Simulation summary

MgCdO2 (space group P4/mmm) / DFT-PBE (remark: doubtful: it includes the strain energy of another functional's geometry) / excess enthalpy over a mechanical mixture of Fm-3m CdO and Fm-3m MgO: 132.1 meV atom⁻¹